DFT results

Crystal; Symmetry; Method; N_3d(EF) of Co in states/(eV·Co atom); N_3d(EF) of Ni in states/(eV·Ni atom); N_3p(EF) of Si in states/(eV·Si atom)
Co3NiSi4; R3; r2SCAN; 0.65; 0.37; 0.17